Calculated properties

free-standing fluorite (Fm-3m) CeO$_2$(100) slab with 6 cation layers, in-plane lattice relaxed, with areas as cut, bare / r²SCAN+rVV10 (remark: not checked against measurements) / lower principal in-plane strain from the bulk's lattice (positive if tensile): -3.58 % / higher principal in-plane strain from the bulk's lattice (positive if tensile): 3.51 % / energy gained by relaxing the in-plane lattice: 45.7 meV per cation
free-standing (110) slab of tetragonal (P42/nmc) ZrO$_2$ with 2 cation layers, indexed on a 3.6 × 3.6 × 5.2 Å cell, in-plane lattice relaxed, with areas as cut, bare / r²SCAN+rVV10 (remark: not checked against measurements; the film left that phase as it relaxed, and what it became depends on the search) / lower principal in-plane strain from the bulk's lattice (positive if tensile): -9.59 % / higher principal in-plane strain from the bulk's lattice (positive if tensile): 8.44 % / energy gained by relaxing the in-plane lattice: 469.5 meV per cation